{"compound": "Ni0.917Mg0.083Ta2O6", "space_group": "#136", "system": "statistically disordered mixed crystal", "method": "r²SCAN+U", "average nearest-neighbor distance d(Ni–O) [angstrom]": 2.09, "average nearest-neighbor distance d(Mg–O) [angstrom]": 2.09}
{"compound": "Er1 Pt2 Si2", "space_group": "#129", "system": "single Pt ↔ Si site swap, charge: 0", "method": "r²SCAN", "ΔE for site exchange of a nearby atom pair [eV]": 1.51}